Calculated properties

## borophosphosilicate glass with three B and two P to 14 Si (modelled as Si28B6P4O75), reaction B-O + H2S → B-SH + H-O of one molecule with one B-O bond, at one 1.35 Å bond picked as typical, with the attacked B bonded to 3 O, and the leaving O to 1 B and 1 Si at an angle of 142° to the bond
transition-state theory on r2SCAN+rVV10 results
remark: not checked against measurements; the glass is a bond-switching model; no tunnelling or back reaction
base-10 logarithm of the ZPE-inclusive rate prefactor in s⁻¹ at 25 °C: 13.3
log10(k/s⁻¹) at 400 °C, with the molecule already next to the bond: -2.3
log10(r/s⁻¹) for the per-bond rate r at 400 °C and an equilibrium gas pressure of 1 bar: -9.4
base-10 logarithm of the ZPE-inclusive rate prefactor in s⁻¹ at 400 °C: 12.6
log10(k/s⁻¹) at 900 °C, with the molecule already next to the bond: 3.8
log10(r/s⁻¹) for the per-bond rate r at 900 °C and an equilibrium gas pressure of 1 bar: -3.2

## amorphous-phase Nb2O5, reaction Nb-O + H2S → Nb-SH + H-O of one molecule with one Nb-O bond, for one representative 1.94 Å Nb–O bond, attacked Nb coordinated by 7 O, leaving O by 2 Nb, Nb–O–Nb angle 166°
transition-state theory on r2SCAN+rVV10 results
remark: not checked against measurements; a learned potential made the glass; other bonds change too; the attacked bond doesn't fully break; no tunnelling or back reaction
base-10 logarithm of the ZPE-inclusive rate prefactor in s⁻¹ at 25 °C: 13.9
base-10 logarithm of the ZPE-inclusive rate prefactor in s⁻¹ at 400 °C: 13.1
base-10 logarithm of the ZPE-inclusive rate prefactor in s⁻¹ at 900 °C: 12.9

## a-SiO_x with x = 1.75 (simulation cell: Si40O70), reaction Si-Si + HCl → Si-Cl + H-Si of one molecule with one Si-Si bond, one site selected for a low-lying transition state, d(Si–Si) = 2.35 Å, attacked Si with 3 O and 1 Si neighbors, leaving Si with 3 O and 1 Si, ∠ at the latter = 102°, 103° and 132° from this bond
transition-state theory on r2SCAN+rVV10 results
remark: not checked against measurements; the glass is a bond-switching model; the highest of 2 saddles; no tunnelling or back reaction
base-10 logarithm of the ZPE-inclusive rate prefactor in s⁻¹ at 25 °C: 13.0
log10(k/s⁻¹) at 400 °C, with the molecule already next to the bond: 2.8
log10(r/s⁻¹) for the per-bond rate r at 400 °C and an equilibrium gas pressure of 1 bar: -1.6
base-10 logarithm of the ZPE-inclusive rate prefactor in s⁻¹ at 400 °C: 12.7
log10(k/s⁻¹) at 900 °C, with the molecule already next to the bond: 6.9
log10(r/s⁻¹) for the per-bond rate r at 900 °C and an equilibrium gas pressure of 1 bar: 1.6

## amorphous La2Si2O7, reaction La-O + H2 → La-H + H-O of one molecule with one La-O bond, at one 2.43 Å bond picked as typical, with the attacked La bonded to 8 O, and the leaving O to 1 Si and 2 La at angles of 108° and 157° to the bond
transition-state theory on r2SCAN+rVV10 results
remark: not checked against measurements; a learned potential made the glass; other bonds change too; includes the molecule's move from another atom, where it may react more easily; rough, as the saddle's unstable mode wasn't resolved; the attacked bond doesn't fully break; no tunnelling or back reaction
base-10 logarithm of the ZPE-inclusive rate prefactor in s⁻¹ at 25 °C: 12.3
base-10 logarithm of the ZPE-inclusive rate prefactor in s⁻¹ at 400 °C: 12.1
base-10 logarithm of the ZPE-inclusive rate prefactor in s⁻¹ at 900 °C: 11.9

## amorphous-phase GeSe2, reaction Se-Se + HBr → Se-Br + H-Se of one molecule with one Se-Se bond, at one 2.41 Å bond picked for a low transition state, with the attacked Se bonded to 1 Ge and 1 Se, and the leaving Se to 1 Ge and 1 Se at an angle of 86° to the bond
transition-state theory on r2SCAN+rVV10 results
remark: not checked against measurements; a learned potential made the glass; no tunnelling or back reaction
base-10 logarithm of the ZPE-inclusive rate prefactor in s⁻¹ at 25 °C: 12.5
log10(k/s⁻¹) at 400 °C, with the molecule already next to the bond: 4.7
log10(r/s⁻¹) for the per-bond rate r at 400 °C and an equilibrium gas pressure of 1 bar: -0.5
base-10 logarithm of the ZPE-inclusive rate prefactor in s⁻¹ at 400 °C: 12.7
log10(k/s⁻¹) at 900 °C, with the molecule already next to the bond: 8.2
log10(r/s⁻¹) for the per-bond rate r at 900 °C and an equilibrium gas pressure of 1 bar: 2.2

## BSG (Si30B8O72, B:Si = 4:15), reaction Si-O + NH3 → Si-NH2 + H-O of one molecule with one Si-O bond, at one 1.63 Å bond picked for a low transition state and for a low product, with the attacked Si bonded to 4 O, and the leaving O to 1 B and 1 Si at an angle of 137° to the bond
transition-state theory on r2SCAN+rVV10 results
remark: not checked against measurements; the glass is a bond-switching model; no tunnelling or back reaction
base-10 logarithm of the ZPE-inclusive rate prefactor in s⁻¹ at 25 °C: 13.2
log10(k/s⁻¹) at 400 °C, with the molecule already next to the bond: 8.4
log10(r/s⁻¹) for the per-bond rate r at 400 °C and an equilibrium gas pressure of 1 bar: 2.0
base-10 logarithm of the ZPE-inclusive rate prefactor in s⁻¹ at 400 °C: 12.7
log10(k/s⁻¹) at 900 °C, with the molecule already next to the bond: 10.1
log10(r/s⁻¹) for the per-bond rate r at 900 °C and an equilibrium gas pressure of 1 bar: 3.2

## OSG (SiCOH) with one methyl group per Si atom (modeled as Si22C22O33H66), reaction Si-CH3 + H2S → Si-SH + CH4 of one molecule with one Si-CH3 bond, single site chosen for a low-energy transition state: bond length 1.85 Å, Si under attack with 2 O and 2 C neighbors, departing C with 3 H and 1 Si neighbors and angles to the bond of 111°, 111° and 113°
transition-state theory on r2SCAN+rVV10 results
remark: not checked against measurements; the glass is a bond-switching model; no tunnelling or back reaction
base-10 logarithm of the ZPE-inclusive rate prefactor in s⁻¹ at 25 °C: 12.6
log10(k/s⁻¹) at 400 °C, with the molecule already next to the bond: -4.2
log10(r/s⁻¹) for the per-bond rate r at 400 °C and an equilibrium gas pressure of 1 bar: -8.9
base-10 logarithm of the ZPE-inclusive rate prefactor in s⁻¹ at 400 °C: 12.1
log10(k/s⁻¹) at 900 °C, with the molecule already next to the bond: 2.6
log10(r/s⁻¹) for the per-bond rate r at 900 °C and an equilibrium gas pressure of 1 bar: -2.7

## amorphous Si42C10O64 cell representing H-free SiOC with 9 at.% C, reaction Si-O + HBr → Si-Br + H-O of one molecule with one Si-O bond, scission of one 1.67 Å bond chosen for its low-energy product, with 4 O around the attacked silicon and 2 Si subtending 133° at the leaving oxygen
transition-state theory on r2SCAN+rVV10 results
remark: not checked against measurements; the glass is a bond-switching model; no tunnelling or back reaction
base-10 logarithm of the ZPE-inclusive rate prefactor in s⁻¹ at 25 °C: 12.6
log10(k/s⁻¹) at 400 °C, with the molecule already next to the bond: 6.4
log10(r/s⁻¹) for the per-bond rate r at 400 °C and an equilibrium gas pressure of 1 bar: 2.9
base-10 logarithm of the ZPE-inclusive rate prefactor in s⁻¹ at 400 °C: 12.4
log10(k/s⁻¹) at 900 °C, with the molecule already next to the bond: 8.9
log10(r/s⁻¹) for the per-bond rate r at 900 °C and an equilibrium gas pressure of 1 bar: 4.0

## amorphous-phase GeSe, reaction Ge-Se + CH3OH → Ge-OCH3 + H-Se of one molecule with one Ge-Se bond, one typical 2.42 Å bond, attacked Ge coordination: 3 Se + 1 Ge, leaving Se coordination: 2 Ge, angle at leaving Se: 93°
transition-state theory on r2SCAN+rVV10 results
remark: not checked against measurements; a learned potential made the glass; leaves out any barrier to the bond's final parting; a higher saddle may lie on the way; no tunnelling or back reaction
base-10 logarithm of the ZPE-inclusive rate prefactor in s⁻¹ at 25 °C: 15.6
log10(k/s⁻¹) at 400 °C, with the molecule already next to the bond: 2.5
log10(r/s⁻¹) for the per-bond rate r at 400 °C and an equilibrium gas pressure of 1 bar: -15.1
base-10 logarithm of the ZPE-inclusive rate prefactor in s⁻¹ at 400 °C: 14.3
log10(k/s⁻¹) at 900 °C, with the molecule already next to the bond: 7.1
log10(r/s⁻¹) for the per-bond rate r at 900 °C and an equilibrium gas pressure of 1 bar: -6.7

## amorphous Si2N2O, reaction Si-O + H2S → Si-SH + H-O of one molecule with one Si-O bond, at one 1.63 Å bond picked for a low transition state, with the attacked Si bonded to 3 O and 1 N, and the leaving O to 2 Si at an angle of 122° to the bond
transition-state theory on r2SCAN+rVV10 results
remark: not checked against measurements; a learned potential made the glass; the attacked bond doesn't fully break; no tunnelling or back reaction
base-10 logarithm of the ZPE-inclusive rate prefactor in s⁻¹ at 25 °C: 14.0
log10(k/s⁻¹) at 400 °C, with the molecule already next to the bond: 4.6
log10(r/s⁻¹) for the per-bond rate r at 400 °C and an equilibrium gas pressure of 1 bar: -4.2
base-10 logarithm of the ZPE-inclusive rate prefactor in s⁻¹ at 400 °C: 13.2
log10(k/s⁻¹) at 900 °C, with the molecule already next to the bond: 8.0
log10(r/s⁻¹) for the per-bond rate r at 900 °C and an equilibrium gas pressure of 1 bar: -0.2

## amorphous Si4O5N2, reaction Si-O + H2 → Si-H + H-O of one molecule with one Si-O bond, at one 1.65 Å bond picked for a low transition state and for a low product, with the attacked Si bonded to 2 O and 2 N, and the leaving O to 2 Si at an angle of 91° to the bond
transition-state theory on r2SCAN+rVV10 results
remark: not checked against measurements; a learned potential made the glass; other bonds change too; no tunnelling or back reaction
base-10 logarithm of the ZPE-inclusive rate prefactor in s⁻¹ at 900 °C: 12.2

## amorphous sp²-bonded BN, reaction B-N + HCl → B-Cl + H-N of one molecule with one B-N bond, at one 1.44 Å bond picked as typical, with the attacked B bonded to 3 N, and the leaving N to 3 B at angles of 110° and 119° to the bond
transition-state theory on r2SCAN+rVV10 results
remark: not checked against measurements; the glass is a bond-switching model; the highest of 2 saddles; a higher saddle may lie on the way; no tunnelling or back reaction
base-10 logarithm of the ZPE-inclusive rate prefactor in s⁻¹ at 25 °C: 13.5
log10(k/s⁻¹) at 400 °C, with the molecule already next to the bond: -0.8
log10(r/s⁻¹) for the per-bond rate r at 400 °C and an equilibrium gas pressure of 1 bar: -10.9
base-10 logarithm of the ZPE-inclusive rate prefactor in s⁻¹ at 400 °C: 12.9
log10(k/s⁻¹) at 900 °C, with the molecule already next to the bond: 4.9
log10(r/s⁻¹) for the per-bond rate r at 900 °C and an equilibrium gas pressure of 1 bar: -3.9

## Si40O40N18C10H14 model of amorphous SiOCN with 11 at.% hydrogen, reaction Si-N + CH3OH → Si-OCH3 + H-N of one molecule with one Si-N bond, one reaction site chosen for its low-lying saddle point, scissile bond 1.72 Å, target Si with a first shell of 1 O and 3 N, leaving N with 1 H and 2 Si at 116° and 116° to the scissile bond
transition-state theory on r2SCAN+rVV10 results
remark: not checked against measurements; the glass is a bond-switching model; the attacked bond doesn't fully break; no tunnelling or back reaction
base-10 logarithm of the ZPE-inclusive rate prefactor in s⁻¹ at 25 °C: 14.4
log10(k/s⁻¹) at 400 °C, with the molecule already next to the bond: 5.6
log10(r/s⁻¹) for the per-bond rate r at 400 °C and an equilibrium gas pressure of 1 bar: 4.1
base-10 logarithm of the ZPE-inclusive rate prefactor in s⁻¹ at 400 °C: 13.5
log10(k/s⁻¹) at 900 °C, with the molecule already next to the bond: 8.6
log10(r/s⁻¹) for the per-bond rate r at 900 °C and an equilibrium gas pressure of 1 bar: 4.5

## amorphous ZrSiO4, reaction Si-O + NH3 → Si-NH2 + H-O of one molecule with one Si-O bond, at one 1.68 Å bond picked as typical, with the attacked Si bonded to 4 O, and the leaving O to 2 Si and 1 Zr at angles of 87° and 123° to the bond
transition-state theory on r2SCAN+rVV10 results
remark: not checked against measurements; a learned potential made the glass; other bonds change too; the highest of 3 saddles; includes the molecule's move from another atom, where it may react more easily; rough, as the saddle's unstable mode wasn't resolved; a higher saddle may lie on the way; no tunnelling or back reaction
base-10 logarithm of the ZPE-inclusive rate prefactor in s⁻¹ at 25 °C: 12.9
base-10 logarithm of the ZPE-inclusive rate prefactor in s⁻¹ at 400 °C: 12.7
base-10 logarithm of the ZPE-inclusive rate prefactor in s⁻¹ at 900 °C: 12.7

## amorphous SiO2 containing one OH for every six silicon atoms (simulated as Si36O75H6), reaction Si-OH + HBr → Si-Br + H2O of one molecule with one Si-OH bond, single typical site, bond length 1.61 Å, target Si coordination: 4 O, leaving O coordination: 1 H and 1 Si, angle to the bond at O: 125°
transition-state theory on r2SCAN+rVV10 results
remark: not checked against measurements; the glass is a bond-switching model; rough, as the saddle's unstable mode wasn't resolved; a higher saddle may lie on the way; no tunnelling or back reaction
base-10 logarithm of the ZPE-inclusive rate prefactor in s⁻¹ at 900 °C: 11.4